Relaxed structures from a DFT study of a Si vacancy near the interface of Al2O3 on 4H-SiC(0001)

They can include metastable forms and reference structures, such as a clean host or a free molecule. Learned potentials proposed many of the starting structures, and made any amorphous part.

A periodic cell (Al100C150H8O162Si149, charge -1, net moment 1 μB), relaxed in HSE06:
569
Lattice="10.6706 11.0892 0 -11.5242 11.0892 0 0.2194 0.2714 24.2736" pbc="T T T"
C -3.321 11.867 0.15
C 7.748 11.865 0.114
C -7.224 15.479 0.133
C -0.766 3.08 0.225
C -3.788 3.729 0.227
C -4.597 6.648 0.232
C 3.499 7.459 0.246
C 0.486 8.216 0.18
C -5.49 9.616 0.184
C 5.667 9.579 0.183
C -1.178 14.167 0.25
C -4.19 14.808 0.232
C 3.863 15.52 0.2
C -5.011 17.719 0.166
C 0.033 19.291 0.199
C -2.8 19.989 0.217
C 0.067 0.085 0.283
C -7.655 7.51 0.288
C -2.403 8.896 0.284
C -8.495 10.474 0.271
C -0.348 11.188 0.332
C -6.333 12.584 0.317
C 4.742 12.574 0.333
C 2.224 2.331 0.354
C 1.308 5.234 0.365
C -1.623 5.973 0.431
C 1.813 13.383 0.38
C 0.88 16.315 0.386
C -2.043 17.059 0.434
Si 4.779 6.133 0.694
Si 6.963 8.37 0.743
Si -2.49 2.505 0.787
Si -6.347 6.184 0.778
Si 1.744 7.014 0.842
Si -4.189 8.391 0.814
Si 9.008 10.67 0.844
Si -5.02 11.342 0.812
Si 6.063 11.326 0.804
Si -2.896 13.592 0.814
Si -5.901 14.332 0.838
Si 0.467 1.836 0.874
Si -3.357 5.437 0.908
Si 4.098 9.052 0.927
Si -7.161 9.206 0.904
Si -10.212 9.894 0.881
Si -2.075 10.666 0.904
Si 0.053 12.928 0.917
Si 5.175 14.336 0.861
Si -3.774 16.521 0.887
Si 1.292 18.099 0.88
Si 2.653 4.046 0.983
Si -1.156 7.699 0.988
Si 0.915 9.892 0.958
Si 3.077 12.102 1.048
Si -8.023 12.157 0.978
Si 2.22 15.119 1.019
Si -1.583 18.781 0.981
Si -0.377 4.736 1.055
C 2.76 10.261 1.055
Si -0.803 15.823 1.074
C 3.451 9.621 2.496
C 4.698 6.022 2.591
C 7.14 8.481 2.604
C -2.502 2.519 2.723
C -6.359 6.231 2.716
C -4.198 8.435 2.731
C 9.025 10.675 2.746
C -5.07 11.384 2.734
C 6.019 11.385 2.726
C -2.925 13.609 2.743
C -5.917 14.345 2.747
C 0.49 1.807 2.771
C 2.615 4.03 2.835
C -3.364 5.469 2.793
C 1.752 6.995 2.756
C -1.221 7.705 2.848
C -7.207 9.21 2.781
C -10.183 9.932 2.775
C 0.761 9.951 2.845
C -2.126 10.671 2.794
C -8.057 12.154 2.825
C 0.05 12.915 2.808
C 5.172 14.37 2.766
C -3.784 16.555 2.781
C 1.327 18.074 2.785
C -1.621 18.794 2.84
C -0.377 4.745 2.885
C 3.014 12.284 2.891
C 2.178 15.156 2.865
C -0.806 15.839 2.903
Si -1.23 1.307 3.386
Si -2.101 4.233 3.429
Si -5.076 5.001 3.392
Si 3.039 5.785 3.403
Si -2.939 7.199 3.407
Si -5.915 7.951 3.366
Si -8.911 8.703 3.413
Si 2.087 8.749 3.391
Si -3.81 10.164 3.395
Si 7.299 10.17 3.369
Si -6.762 10.917 3.413
Si 4.281 11.004 3.394
Si -9.772 11.653 3.412
Si 1.305 11.671 3.44
Si -1.665 12.392 3.413
Si -4.632 13.11 3.369
Si 6.456 13.119 3.365
Si -7.612 13.886 3.428
Si -2.525 15.322 3.438
Si -5.488 16.08 3.382
Si 2.617 16.872 3.423
Si -3.346 18.273 3.407
Si -1.226 20.533 3.411
Si 0.91 3.514 3.452
Si 0.061 6.487 3.455
Si -0.875 9.447 3.463
Si 3.472 13.946 3.471
Si 0.482 14.615 3.48
Si -0.355 17.573 3.468
C -1.23 1.306 5.288
C 0.91 3.513 5.329
C -2.092 4.247 5.316
C -5.078 5.004 5.292
C 3.039 5.749 5.294
C 0.057 6.479 5.332
C -2.943 7.212 5.302
C -5.925 7.954 5.276
C -8.911 8.696 5.308
C 2.175 8.702 5.287
C -0.83 9.439 5.341
C -3.802 10.165 5.294
C 7.306 10.167 5.268
C -6.777 10.913 5.301
C 4.312 10.915 5.283
C -9.768 11.651 5.302
C 1.32 11.657 5.327
C -1.661 12.394 5.313
C -4.645 13.121 5.279
C 6.449 13.124 5.276
C -7.624 13.873 5.312
C 3.472 13.898 5.35
C -2.52 15.339 5.325
C -5.505 16.089 5.28
C 2.615 16.846 5.319
C -0.368 17.569 5.344
C -3.364 18.3 5.296
C -1.228 20.533 5.302
C 0.483 14.61 5.355
C 5.162 7.956 5.5
Si 0.476 1.788 5.929
Si 2.618 4.018 5.927
Si -0.379 4.747 5.937
Si -3.371 5.49 5.923
Si -6.348 6.238 5.928
Si 4.741 6.214 5.925
Si 1.763 6.977 5.934
Si -1.24 7.711 5.937
Si -4.224 8.444 5.921
Si 6.894 8.453 5.914
Si -7.201 9.186 5.923
Si 3.868 9.207 5.918
Si -10.191 9.925 5.928
Si 0.891 9.929 5.931
Si -2.102 10.671 5.937
Si 9.009 10.67 5.91
Si -5.073 11.399 5.918
Si 6.022 11.396 5.901
Si -8.059 12.144 5.92
Si 3.033 12.155 5.924
Si -2.949 13.617 5.934
Si 8.148 13.614 5.921
Si -5.913 14.363 5.915
Si 5.185 14.371 5.929
Si -3.799 16.581 5.926
Si -1.658 18.806 5.928
Si 0.046 12.883 5.95
Si 2.189 15.12 5.957
Si -0.808 15.84 5.954
Si 1.336 18.065 5.952
C 0.48 1.785 7.813
C 2.616 4.013 7.815
C -0.379 4.744 7.819
C -3.361 5.495 7.806
C 4.744 6.224 7.823
C 1.76 6.962 7.819
C -1.235 7.711 7.811
C -4.227 8.444 7.809
C 6.877 8.451 7.813
C -7.207 9.186 7.818
C 3.877 9.196 7.825
C 0.904 9.916 7.817
C -2.098 10.672 7.817
C 9.005 10.67 7.798
C -5.08 11.396 7.803
C 6.015 11.395 7.79
C -8.06 12.145 7.803
C 3.036 12.148 7.811
C 0.051 12.879 7.832
C -2.955 13.62 7.823
C 8.144 13.616 7.811
C -5.912 14.369 7.805
C 5.188 14.371 7.815
C 2.186 15.11 7.84
C -0.81 15.839 7.836
C -3.792 16.588 7.808
C 4.322 17.324 7.818
C 1.332 18.052 7.836
C -1.66 18.808 7.806
C 0.481 21.005 7.813
Si -0.814 3.011 8.427
Si -1.658 5.993 8.442
Si 3.463 7.463 8.448
Si 0.473 8.189 8.446
Si -2.522 8.941 8.44
Si 8.58 8.945 8.441
Si -8.487 10.424 8.447
Si -0.378 11.144 8.438
Si -3.387 11.891 8.445
Si 7.71 11.887 8.431
Si -6.348 12.64 8.42
Si 4.748 12.64 8.422
Si -9.333 13.376 8.438
Si -1.244 14.104 8.443
Si -7.198 15.589 8.442
Si 3.901 15.598 8.445
Si -2.088 17.09 8.45
Si -0.803 22.232 8.43
Si 1.33 5.235 8.451
Si -4.637 6.719 8.455
Si 6.456 6.722 8.451
Si -5.5 9.673 8.458
Si 5.592 9.676 8.453
Si 2.602 10.431 8.457
Si 1.764 13.38 8.452
Si -4.214 14.879 8.46
Si 6.888 14.876 8.456
Si 0.898 16.328 8.472
Si 3.038 18.551 8.457
Si 0.045 19.28 8.454
C -0.828 2.994 10.305
C -1.642 6.007 10.312
C -4.632 6.713 10.338
C 3.453 7.457 10.345
C 0.482 8.174 10.337
C -2.526 8.946 10.315
C 8.57 8.95 10.316
C -8.488 10.435 10.348
C -0.371 11.127 10.318
C -3.407 11.882 10.338
C 7.687 11.88 10.327
C -6.348 12.652 10.29
C 4.747 12.652 10.294
C -9.327 13.379 10.347
C -1.256 14.086 10.32
C -7.196 15.585 10.335
C 3.902 15.59 10.338
C -2.073 17.106 10.321
C -5.065 17.808 10.334
C 0.052 19.266 10.349
C -0.799 22.216 10.314
C 1.326 5.214 10.358
C -5.509 9.666 10.363
C 5.581 9.67 10.362
C 2.604 10.44 10.36
C 1.77 13.383 10.361
C -4.203 14.9 10.377
C 6.897 14.896 10.371
C 0.894 16.307 10.379
C 3.028 18.545 10.353
Si 0.473 1.772 10.891
Si 2.625 4.011 10.939
Si -0.412 4.731 10.934
Si 4.76 6.232 10.937
Si -1.24 7.729 10.949
Si 0.904 9.892 10.95
Si -2.099 10.663 10.905
Si 8.995 10.666 10.903
Si -8.035 12.164 10.947
Si 0.045 12.862 10.901
Si -2.97 13.602 10.902
Si 8.129 13.598 10.889
Si -5.902 14.364 10.923
Si 5.195 14.365 10.917
Si 2.198 15.106 10.949
Si -0.848 15.825 10.95
Si 4.336 17.322 10.943
Si -3.312 5.552 11.029
Si 1.75 6.931 10.956
Si -4.222 8.43 10.995
Si 6.869 8.436 10.994
Si -7.218 9.18 10.951
Si 3.873 9.18 10.953
Si -5.12 11.397 10.973
Si 5.973 11.397 10.975
Si 3.059 12.168 10.96
Si -3.748 16.652 11.038
Si 1.323 18.024 10.97
Si -1.673 18.827 10.967
Si 0.482 20.984 10.951
H 0.495 1.731 12.366
H 4.73 6.204 12.427
H 0.074 12.811 12.375
H 4.308 17.297 12.434
O -0.531 4.651 12.515
O -2.013 10.729 12.539
O 9.064 10.74 12.536
O 8.016 13.524 12.55
O -0.982 15.746 12.53
O 2.784 4.017 12.618
O 1.832 6.883 12.614
O -1.345 7.894 12.6
O -4.182 8.291 12.592
O 6.899 8.312 12.591
O -7.328 9.273 12.598
O 3.752 9.273 12.607
O 0.887 9.689 12.592
O -5.337 11.461 12.605
O 5.748 11.464 12.61
O -7.89 12.251 12.62
O 3.202 12.259 12.637
O -3.083 13.524 12.563
O -5.912 14.276 12.593
O 5.187 14.285 12.589
O 2.361 15.119 12.63
O 1.407 17.98 12.632
O -1.789 19.003 12.618
O 0.478 20.793 12.593
O -3.104 5.72 12.656
O -3.56 16.836 12.66
Al -2.984 7.418 13.543
Al -6.839 10.841 13.477
Al 4.241 10.848 13.485
Al -7.502 13.977 13.542
Al 3.606 14.008 13.551
Al -3.443 18.525 13.566
Al -1.736 4.081 13.656
Al 2.032 8.479 13.656
Al -0.923 9.417 13.676
Al 9.127 12.128 13.749
Al -4.616 13.418 13.739
Al 6.471 13.425 13.729
Al -2.163 15.148 13.682
Al 1.591 19.59 13.666
Al -1.393 20.521 13.703
Al -1.955 12.109 13.759
Al 2.558 5.394 13.931
Al 2.132 16.513 13.937
O -0.777 2.605 14.145
O -1.184 13.676 14.138
O -0.628 11.088 14.427
O 10.458 11.11 14.413
O -3.366 3.757 14.555
O -2.383 8.87 14.605
O -8.366 10.133 14.584
O 2.722 10.129 14.606
O -3.561 12.088 14.603
O 7.521 12.118 14.596
O -6.397 12.995 14.615
O 4.693 13.038 14.638
O -3.789 14.843 14.575
O -2.852 19.988 14.632
O 3.928 4.355 14.726
O 2.88 7.054 14.705
O 3.504 15.478 14.732
O 2.471 18.176 14.718
O 0.499 8.758 14.752
O 0.049 19.883 14.763
O 1.262 4.512 14.937
Al -10.018 11.006 14.854
Al 1.087 11.015 14.879
O -9.507 12.724 14.862
O 1.575 12.732 14.911
O -1.338 5.213 15.045
O 0.839 15.641 14.95
Al 0.708 2.76 15.055
O -5.923 10.423 15.118
Al 0.281 13.889 15.073
O -1.763 16.271 15.063
O -3.48 6.798 15.235
O 5.134 10.501 15.151
O -3.912 17.904 15.245
Al -3.165 5.105 15.692
Al -3.595 16.221 15.722
Al -4.396 11.138 15.784
Al 6.678 11.201 15.789
Al 0.148 5.462 15.953
Al -7.261 9.599 16.047
Al -0.293 16.583 15.969
Al 3.828 9.607 16.081
Al -2.932 8.337 16.205
Al -6.782 12.444 16.233
Al 4.292 12.449 16.253
Al -3.419 19.478 16.256
Al -7.085 15.453 16.413
Al 3.997 15.458 16.424
Al 2.876 7.143 16.467
Al 2.42 18.252 16.477
O -0.12 2.341 16.641
O 1.001 6.855 16.584
Al 0.423 8.584 16.563
O 0.57 10.62 16.629
O -10.5 10.653 16.61
O 0.547 17.988 16.594
Al -0.062 19.713 16.597
O 4.537 7.999 16.746
O -0.557 13.529 16.651
O -5.307 15.423 16.719
O 5.785 15.444 16.748
O -8.781 8.871 16.812
O -6.552 8.015 16.86
O 2.317 8.864 16.87
O -3.689 9.961 16.89
O 7.386 10.057 16.894
O -5.126 12.426 16.87
O 5.952 12.479 16.895
O -7.612 11.099 16.998
O -1.351 8.378 17.091
O 3.45 11.104 17.055
O -7.463 13.831 17.143
O 3.59 13.844 17.145
O 3.249 5.499 17.244
O -1.827 19.569 17.151
O -2.265 4.951 17.288
O -2.684 16.22 17.314
O 2.819 16.625 17.252
Al -0.235 12.019 17.491
Al 0.267 0.904 17.575
O 0.325 4.672 17.599
Al -4.698 13.998 17.649
O -0.109 15.838 17.628
Al -1.056 3.505 17.736
O -3.775 7.406 17.738
Al 6.429 14.027 17.696
Al -1.541 14.725 17.741
Al -9.147 10.408 17.84
O -4.315 18.601 17.754
Al 1.899 10.435 17.889
O -3.024 13.738 18.005
O 8.107 13.655 18.079
Al -5.436 7.787 18.227
Al 5.432 7.774 18.3
Al 1.87 5.112 18.382
Al -2.54 6.299 18.358
O -1.563 11.365 18.414
O -9.647 12.133 18.384
O 1.363 12.175 18.351
Al 1.43 16.295 18.393
Al -2.949 17.62 18.382
O 0.604 8.918 18.612
O 9.699 11.207 18.569
Al -8.225 13.159 18.593
Al 2.786 13.196 18.584
O 0.177 20.173 18.625
Al -3.773 10.305 18.7
Al 7.087 10.313 18.675
O 5.506 9.565 18.835
Al -1.13 8.722 18.869
O -5.391 9.461 18.945
Al -1.625 20.198 18.979
O 2.366 3.511 19.186
O 1.892 14.669 19.165
O -0.472 2.606 19.254
O -8.292 9.92 19.278
O -1.026 13.883 19.283
O -5.301 14.454 19.345
O 5.7 14.526 19.344
O 5.538 6.222 19.428
O -1.28 7.01 19.354
Al 8.718 12.514 19.412
Al -2.387 12.623 19.373
O -1.736 18.377 19.423
O -5.744 6.458 19.537
O 3.736 7.821 19.542
O 2.583 10.016 19.456
O -6.892 12.232 19.48
O 4.102 12.252 19.534
O -2.643 9.31 19.645
O 8.184 9.349 19.614
O -4.122 11.881 19.552
O 6.927 11.908 19.56
O 1.645 6.337 19.659
Al 1.981 8.25 19.664
Al -6.698 10.428 19.663
Al 4.235 10.422 19.702
O 1.285 17.556 19.67
O -3.031 5.402 19.782
O -3.271 16.537 19.78
Al 1.383 19.525 19.837
Al -4.697 5.074 19.982
Al -4.905 16.064 19.953
Al 1.004 2.84 20.137
Al 0.479 14.061 20.081
Al -5.545 13.067 20.449
Al 5.459 13.126 20.445
Al 4.446 6.791 20.743
O -7.719 8.121 20.66
Al -1.718 6.185 20.925
Al -2.06 17.392 20.924
O -10.012 12.454 21.048
O 0.96 12.638 20.996
O -1.315 20.779 20.954
Al -6.659 6.898 21.097
O -1.881 12.175 21.142
O 0.683 4.177 21.213
O -0.595 9.65 21.189
O 9.15 12.195 21.216
O 0.249 15.368 21.202
Al 1.475 5.86 21.419
Al 8.495 9.179 21.402
O 4.42 10.119 21.44
O -6.533 10.311 21.438
Al 1.097 16.956 21.44
O 1.745 8.405 21.482
Al -2.421 9.182 21.471
Al 10.717 11.342 21.498
O 0.97 20.254 21.507
O 3.422 5.527 21.562
Al -0.298 11.416 21.558
O -7.097 13.637 21.585
O 3.967 13.726 21.574
O 2.997 16.583 21.629
O -0.172 6.748 21.737
O -2.814 7.381 21.652
O 5.657 7.718 21.721
O -0.473 17.985 21.721
O -3.256 18.478 21.701
O -4.674 5.131 21.812
O -4.262 13.378 21.802
O 6.728 13.39 21.802
O -5.012 16.127 21.775
O -5.356 7.868 21.881
O -1.881 4.635 22.021
O -3.742 10.317 21.967
O 7.174 10.27 21.978
Al 2.47 12.666 21.997
Al -8.037 9.34 22.059
Al -8.535 12.536 22.127
O -2.244 15.79 22.063
Al 2.888 9.54 22.253
Al -3.171 11.995 22.394
Al 7.761 11.955 22.37
Al -3.471 3.912 22.537
Al 0.091 8.422 22.47
Al 5.638 9.399 22.508
Al -5.28 9.591 22.485
Al -3.809 14.995 22.548
Al -4.663 17.797 22.494
Al -0.412 19.661 22.504
Al -4.185 6.783 22.574
O 2.293 11.092 22.609
Al -7.572 15.169 22.567
Al 3.517 15.181 22.647
Al -0.256 4.236 22.744
Al -0.652 15.326 22.769
O -8.298 10.973 23.045
O -11.102 11.426 23.144
O -2.134 20.249 23.1
O 2.614 2.825 23.172
O 1.243 5.291 23.225
O -7.568 8.05 23.153
O 3.761 8.326 23.186
O -1.727 9.043 23.179
O -0.346 11.604 23.226
O 2.183 13.945 23.207
O 0.805 16.394 23.248
H 4.888 12.843 23.515
H -6.142 12.855 23.497
H -1.358 6.299 23.616
H -1.771 17.38 23.62
